DFT results

VNbC2 (space group P4/mmm) by LDA (remark: doubtful: it includes the strain energy of another functional's geometry) → energy difference ΔE with respect to the R-3m ordered configuration 42.49 meV atom⁻¹
cubic ordered Sr0.5Ca0.5F2 (space group Fd-3m, no. 227) by LDA → energy difference ΔE with respect to the R-3m ordered configuration 0.232 meV atom⁻¹